Computed values

Crystal & Case & Theory & Remark & Effective two-electron correlation energy (U_eff) [eV] \\
\hline
an interstitial O2 molecule in amorphous In-Ga-Zn oxide (In:Ga:Zn = 1:1:2) & mean over sites beside voids & DD-PBE0 & a learned potential made the glass; not checked against measurements, and a related check on crystals missed & 0.06 \\